First-principles data

Crystal; Symmetry; Case; Functional; Remark; Result
β-MgCl2; P-3m1; Se substituting for Cl, under +1% of biaxial strain in the (0001) plane, 1 in 36; r2SCAN+D3(BJ); -; "cell spin magnetic moment 1 Bohr magnetons; largest local magnetic moment (spin contribution) 0.514 Bohr magnetons"
Cd2SeTe; Pmn21; Bi substituting for Te, 12.5% Bi; DFT (PBEsol); doubtful: the moment doesn't fit the electron count, so bands are partly filled on this k-mesh; "cell spin magnetic moment 0.630 Bohr magnetons; largest local magnetic moment (spin contribution) 0.142 Bohr magnetons"
AgSbBr4; P2/m; neutral Ag vacancy, 24-atom cell; DFT-LDA; -; "cell spin magnetic moment 0.998 Bohr magnetons; largest local magnetic moment (spin contribution) 0.190 Bohr magnetons"
hexagonal silica (SiO2); P6_322; Bi_{Si}, site fraction 1/12; DFT-LDA; -; "cell spin magnetic moment 1 Bohr magnetons; largest local magnetic moment (spin contribution) 0.142 Bohr magnetons"
trigonal molybdenum sulfide selenide (MoSeS); P-3m1; Bi_{Mo} (next to 6 S), with 8.33% bismuth; PBE+D3(BJ); doubtful; "cell spin magnetic moment 0.498 Bohr magnetons; largest local magnetic moment (spin contribution) 0.172 Bohr magnetons"
In6P3SbAs2; P31m; O substituting for P, 1 in 9; r2SCAN meta-GGA; doubtful; "cell spin magnetic moment 0.249 Bohr magnetons; largest local magnetic moment (spin contribution) 0.008 Bohr magnetons"
Na2MgC2O6; R-3; Cl substituting for O, 1 in 24; DFT (PBE); doubtful: the cell isn't fully relaxed; "cell spin magnetic moment 1 Bohr magnetons; largest local magnetic moment (spin contribution) 0.168 Bohr magnetons"
SnSiO4; C2221; Cl substituting for O (site 2 of 2), 6.25% Cl; DFT-LDA; -; "cell spin magnetic moment 1 Bohr magnetons; largest local magnetic moment (spin contribution) 0.592 Bohr magnetons"
wurtzite AlAs; P63mc; neutral Al-on-As antisite, 72-atom cell; DFT (PBEsol); doubtful; "cell spin magnetic moment 0.500 Bohr magnetons; largest local magnetic moment (spin contribution) 0.054 Bohr magnetons"
orthorhombic MgMn3F8; Immm; neutral O_{i}, simulation box of 24 atoms; r2SCAN meta-GGA; -; "cell spin magnetic moment 10 Bohr magnetons; largest local magnetic moment (spin contribution) 4.621 Bohr magnetons"
rhombohedral B6N5P; R3; neutral V_{B} (site 4 of 4), simulation box of 48 atoms; DFT (PBEsol); doubtful: the moment doesn't fit the electron count, so bands are partly filled on this k-mesh; "cell spin magnetic moment 2.377 Bohr magnetons; largest local magnetic moment (spin contribution) 0.263 Bohr magnetons"
In5GaP6; P-4m2; neutral In vacancy (site 3 of 3), 24-atom cell; DFT-LDA; doubtful: the moment doesn't fit the electron count, so bands are partly filled on this k-mesh; "cell spin magnetic moment 1.226 Bohr magnetons; largest local magnetic moment (spin contribution) 0.241 Bohr magnetons"
tetragonal ordered Mg0.5Zn0.5O; P-4m2; neutral V_{Zn}, simulation box of 32 atoms; DFT (PBEsol); -; "cell spin magnetic moment 2 Bohr magnetons; largest local magnetic moment (spin contribution) 0.263 Bohr magnetons"
AuMnSn; F-43m; neutral Au vacancy, 24-atom cell; DFT (PBEsol); doubtful; cell spin magnetic moment 31.74 Bohr magnetons
triclinic AlGa3PAs2Sb; P1; neutral P_{i}, simulation box of 32 atoms; PBE+D3; -; "cell spin magnetic moment 1 Bohr magnetons; largest local magnetic moment (spin contribution) 0.507 Bohr magnetons"
cubic Mg4HfN4; P-43m; neutral Hf_{Mg} (site 1 of 2), simulation box of 36 atoms; DFT (PBEsol); doubtful: the moment doesn't fit the electron count, so bands are partly filled on this k-mesh; "cell spin magnetic moment 0.741 Bohr magnetons; largest local magnetic moment (spin contribution) 0.089 Bohr magnetons"
trigonal MgCdZn4O6; P3m1; neutral V_{Zn} (site 3 of 4), simulation box of 36 atoms; PBEsol+D3; doubtful: the moment doesn't fit the electron count, so bands are partly filled on this k-mesh; "cell spin magnetic moment 1.843 Bohr magnetons; largest local magnetic moment (spin contribution) 0.373 Bohr magnetons"
AlSb; P3m1; Sn substituting for Al, 1 in 18; DFT-LDA; doubtful; "cell spin magnetic moment 0.000 Bohr magnetons; largest local magnetic moment (spin contribution) 0.000 Bohr magnetons"
trigonal LaGaTe3; P3m1; neutral Te_{Ga}, simulation box of 35 atoms; PBEsol0; -; "cell spin magnetic moment 1 Bohr magnetons; largest local magnetic moment (spin contribution) 0.299 Bohr magnetons"
rutile VO2; P42/mnm; neutral O vacancy, 24-atom cell; DFT (PBEsol); doubtful; cell spin magnetic moment 8.043 Bohr magnetons
cubic KNaVF6; F-43m; Ta_{V}, site fraction 1/4; MS2; -; "cell spin magnetic moment 4 Bohr magnetons; largest local magnetic moment (spin contribution) 1.268 Bohr magnetons"
rhombohedral chromium silicon telluride (CrSiTe3); R-3; Al_{Si}, site fraction 1/6; DFT-LDA; doubtful: the moment doesn't fit the electron count, so bands are partly filled on this k-mesh; "cell spin magnetic moment 17.96 Bohr magnetons; largest local magnetic moment (spin contribution) 3.517 Bohr magnetons"
orthorhombic Al2Se2ClBr; Pmm2; Te_{Br}, -1.2% biaxial strain in the (001) plane (indexed on the ordered cell), 1 in 4; PBE+D3(BJ); doubtful: the moment doesn't fit the electron count, so bands are partly filled on this k-mesh; "cell spin magnetic moment 0.778 Bohr magnetons; largest local magnetic moment (spin contribution) 0.241 Bohr magnetons"
rhombohedral NaH6TeO6F; R3; neutral H_{i}, simulation box of 30 atoms; DFT (PBE); doubtful; "cell spin magnetic moment 1 Bohr magnetons; largest local magnetic moment (spin contribution) 0.204 Bohr magnetons"
Li2MnF6; P42/mnm; neutral F vacancy (site 2 of 2), 36-atom cell; DFT (PBEsol); -; cell spin magnetic moment 13 Bohr magnetons
trigonal Ge3BrI5; P3m1; neutral V_{I} (site 2 of 5), simulation box of 36 atoms; r2SCAN+rVV10; -; "cell spin magnetic moment 1 Bohr magnetons; largest local magnetic moment (spin contribution) 0.210 Bohr magnetons"
SnSiC2; P3m1; Al substituting for Sn (site 1 of 3), 1 in 9; HSE06 hybrid DFT; doubtful; "cell spin magnetic moment 0.000 Bohr magnetons; largest local magnetic moment (spin contribution) 0.000 Bohr magnetons"
InGaAlAs3; P1; neutral In-on-As antisite (site 3 of 6), 24-atom cell; DFT-LDA; -; "cell spin magnetic moment 0.000 Bohr magnetons; largest local magnetic moment (spin contribution) 0.000 Bohr magnetons"
rhombohedral zinc germanium nitride (ZnGeN2); R3m; Ag_{Zn}, site fraction 1/7; DFT (PBEsol); doubtful: the moment doesn't fit the electron count, so bands are partly filled on this k-mesh; "cell spin magnetic moment 0.893 Bohr magnetons; largest local magnetic moment (spin contribution) 0.153 Bohr magnetons"
orthorhombic perovskite potassium niobate; -; neutral V_{O} (5-fold site), simulation box of 30 atoms; DFT (PBEsol); doubtful: the moment doesn't fit the electron count, so bands are partly filled on this k-mesh; "cell spin magnetic moment 0.501 Bohr magnetons; largest local magnetic moment (spin contribution) 0.081 Bohr magnetons"
tetragonal YSi2TaO8; I-4m2; neutral Ta_{Si} (site 2 of 2), simulation box of 36 atoms; DFT (PBEsol); -; "cell spin magnetic moment 1 Bohr magnetons; largest local magnetic moment (spin contribution) 0.124 Bohr magnetons"
tetragonal AlSn7Te8; I4/mmm; pair in the far arrangement; DFT (PBEsol); doubtful; "cell spin magnetic moment 0.243 Bohr magnetons; largest local magnetic moment (spin contribution) 0.052 Bohr magnetons; pair binding energy (negative = bound) 0.270 eV"